Computed values

crystal  theory  remark  distance between the formerly bonded N atoms in the product [angstrom]  Mayer bond order of the broken N–N bond in the product  newly formed W–N bond distance in the product [angstrom]  MBO(W–N) for the new bond in the product  charge on the tungsten centre in the product by Hirshfeld partitioning [e]
W(CO)5 + N2H4 → W(NH2)2(CO)5 (gas phase, oxidative addition)  ωB97X-D3(BJ)  a species has a lower, rearranged form  4.07  0.04  2.12  0.81  0.20